Within SOGGA, a slab cut parallel to the (100) plane of Co4FeGe (film thickness ~15 Å, plane indexed on the ordered lattice) is found to have an E_vac − EF of 4.34 eV.